C2H5 adsorbed on Mo(110) precovered with 1.1 PhMe per nm², cell cross-section 1.75 nm^2
functional: optB88-vdW//rev-vdW-DF2
remark: the same calculation in rev-vdW-DF2 missed its lab check on clean surfaces; the clean surface's cell may differ in width
shift in adsorption energy vs. the clean surface (positive if weaker): 0.08 eV

HCO on Ir(211) at an initial Cp coverage of 1.6 nm⁻², cell cross-section 1.82 nm^2
functional: r2SCAN+rVV10//rev-vdW-DF2
remark: the same calculation in rev-vdW-DF2 missed its lab check on clean surfaces; the clean surface's cell may differ in width
shift in adsorption energy vs. the clean surface (positive if weaker): 0.05 eV